Task: estimate the TPSS result for a neutral H interstitial defect (Hᵢ) in monoclinic ordered AlAs₀.₈₇₅Sb₀.₁₂₅ [Pm, monoclinic] (32-atom cell, from the pure elements) (remark: doubtful: it includes the strain energy of another functional's geometry).
Answer: formation energy E_f 1.70 eV

Task: estimate the DFT-LDA result for a neutral Mo vacancy in MoAl5 [R-3c] (48-atom cell, Al-rich) (remark: doubtful: it includes the strain energy of another functional's geometry).
Answer: formation energy E_f 1.51 eV